Simulation summary

AlIr₂Mg in P4/mmm / r²SCAN / interband imaginary permittivity ε″ at 0.5 eV: 21 / interband imaginary permittivity ε″ at 0.75 eV: 6.9 / interband imaginary permittivity ε″ at 1 eV: 3.4 / interband imaginary permittivity ε″ at 1.25 eV: 3.3 / interband imaginary permittivity ε″ at 1.5 eV: 5.5 / interband imaginary permittivity ε″ at 2 eV: 11
Ru₂NiCeB₂ in Cmmm / r²SCAN / interband imaginary permittivity ε″ at 3 eV: 18 / interband imaginary permittivity ε″ at 5 eV: 8.9